Formula & Case & Functional & Remark & Result \\
\hline
aqueous cleavage of the Si-O bond of Si(OH)2-O in the ring Si(OH)2O(Si(OH)2O) (a cluster model of strained SiO2) by HF with H3O⁺ & explicit solvation by 3 extra waters, 1 molar etchant in preassociated form, associative channel, distinct from the lowest channel identified & ωB97M-V/C-PCM//B3LYP-D4 & this method missed its lab check & Gibbs free energy of activation ΔG‡ at 25 °C for the greatest climb from the reactants or any previously reached minimum 36.5 kJ mol⁻¹ \\
Ge–H bond cleavage in GeH₃-H by F⁻ in aqueous solution & with 3 extra water molecules treated explicitly, 1 mol L⁻¹ etchant, direct pathway involving no adduct & LC-ωPBE-D3(BJ)/SMD//B3LYP-D4 & this method missed its lab check; ωB97M-V's barriers for Ge and SiGe are far above those from measured etch rates & Gibbs free energy of activation ΔG‡ at 25 °C for the greatest climb from the reactants or any previously reached minimum 174.8 kJ mol⁻¹; log₁₀(k_TST/s⁻¹) per bond (25 °C, [etchant] = 1 M) -17.8 \\
cleavage of the Sc–O bond by HCl in water for the Sc(OH)F(H₂O)-OSc(OH)₂(H₂O) cluster model of Sc₂O₃ & pathway with the new ligand coordinating to the metal first, 3 additional explicit waters, preformed etchant complex at 1 mol/L & LC-ωPBE-D3(BJ)/SMD//B3LYP-D4 & this method missed its lab check; the metal has fewer neighbors than in many solids, so may react far more easily than its film; the metal may hold too few waters; ωB97M-V's barriers on metals are below measured ones; forms with a further bridge, which can be much lower, were left out & Gibbs free energy of activation ΔG‡ at 25 °C for the greatest climb from the reactants or any previously reached minimum 53.2 kJ mol⁻¹; log10 of the per-bond transition state theory rate in s⁻¹ at 25 °C with 1 M preformed etchant complex 3.5 \\
the aqueous oxidation of the Si-H bond of SiH(SiH3)2-H (a cluster model of silicon) by HO2⁻ & 1 further explicit water, etchant at 1 mol/L, multistep oxidation & DLPNO-CCSD(T)/CBS//B3LYP-D4 plus ωB97M-V/SMD solvation & this method missed its lab check; with so few waters the separated reactants lie too high, so the etchant seems too reactive & Gibbs free energy of activation ΔG‡ at 25 °C for the greatest climb from the reactants or any previously reached minimum 58.7 kJ mol⁻¹; log₁₀(k_TST/s⁻¹) per bond (25 °C, [etchant] = 1 M) 2.5 \\
Si–O scission by HF₂⁻(aq) at the SiF₂-O linkage of the ring cluster SiF₂O(SiH₂O) representing strained SiO₂ & 3 additional explicit waters, etchant concentration 1 mol/L, associative mechanism, alternative to the lowest-energy path located & LC-ωPBE-D3(BJ)/SMD//B3LYP-D4 & this method missed its lab check; rough, as a constrained structure stands in for a saddle & Gibbs free energy of activation ΔG‡ at 25 °C for the greatest climb from the reactants or any previously reached minimum 35.2 kJ mol⁻¹ \\
aqueous-phase Si–F bond scission by water, assisted by HF, in a Si(OSiH₃)(OH)₂–F cluster representing fluorinated SiO₂ & associative attack at 1 molar etchant, with 3 more water molecules included explicitly & r2SCAN-D4/SMD//B3LYP-D4 & this method missed its lab check & Gibbs free energy of activation ΔG‡ at 25 °C for the greatest climb from the reactants or any previously reached minimum 67.0 kJ mol⁻¹; log₁₀(k_TST/s⁻¹) per bond (25 °C, [etchant] = 1 M) 1.1 \\
low-k OSG Si-O scission by 2 HF (aqueous, cluster model Si(CH₃)(OH)₂-OSiH₃) & 3 additional explicit water molecules, 1 M preassociated etchant, associative pathway & PBE0-D3(BJ)/SMD//B3LYP-D4 & this method missed its lab check & Gibbs free energy of activation ΔG‡ at 25 °C for the greatest climb from the reactants or any previously reached minimum 72.2 kJ mol⁻¹; log10 of the per-bond transition state theory rate in s⁻¹ at 25 °C with 1 M preformed etchant complex 0.1 \\
aqueous cleavage of the Si-C bond of Si(OH)3-C≡CH (a cluster model of a low-k film, as made or after a plasma) by HF2⁻ & associative attack at 1 molar etchant, with 3 more water molecules included explicitly & DLPNO-CCSD(T)/CBS//B3LYP-D4 plus ωB97M-V/SMD solvation & this method missed its lab check; B3LYP-D4 and ωB97M-V disagree, so the saddle may be misplaced & Gibbs free energy of activation ΔG‡ at 25 °C for the greatest climb from the reactants or any previously reached minimum 60.8 kJ mol⁻¹; log₁₀(k_TST/s⁻¹) per bond (25 °C, [etchant] = 1 M) 2.1 \\